Computed values

transition-state theory on RPBE//r2SCAN+rVV10 gives the ligand transfer F* + PCl3 → Cl* + PFCl2, which hands Cl to a top Hf atom (originally bonded to 5 F and 3 O) on fluorinated m-HfO2(-111), F areal density 18.3 × 10¹⁴ cm⁻² (surface area of 1.31 nm² per cell) (remark: r2SCAN+rVV10 missed its lab check on barriers; a lower path may exist; the starting site has a lower form; the surface is metastable, as it has a lower form) a log10 of the rate of crossing the barrier in s⁻¹ (from the gas at 1 Torr, per free site, 150 °C) of -24.1, a log10 of the rate of crossing the barrier in s⁻¹ (from the gas at 1 Torr, per free site, 250 °C) of -19.4 and a log10 of the rate of crossing the barrier in s⁻¹ (from the gas at 1 Torr, per free site, 350 °C) of -16.2. r2SCAN on r2SCAN+rVV10 geometries gives a Sb atom (in ClSb; bonded to Cl, and to O of the surface) of the adsorbed product of the step O-SbCl2* + H → O-SbCl* + HCl (earlier: SbCl3 binds at O-H and loses Cl as HCl) on α-cristobalite SiO2(101) with 4.9 single silanols per nm² (coverage 0.61 per nm²) (remark: the product may have lower forms; less sure, as electrons probably drifted into a level that the hole pulls down) a Bader charge of Sb (with the core hole, counting its charge) of 1.72 e, a local spin moment of Sb (with the core hole) of 0.49 μB and an adsorbate's gain of Bader electrons with the core hole (which overstates the charge transfer) of 0.32.